ordered K$_{0.25}$Rb$_{0.75}$LiTe [Pmm2] was studied in r2SCAN+rVV10+SOC (remark: doubtful: it includes the strain energy of another functional's geometry), where its energy relative to the ordered I4mm structure equals -0.288 meV per atom.
Pt2CoPdNi4Si4 [Pmm2] was studied in r2SCAN+SOC (remark: doubtful: it includes the strain energy of another functional's geometry), where its energy relative to the ordered I4mm structure equals -8.595 meV per atom.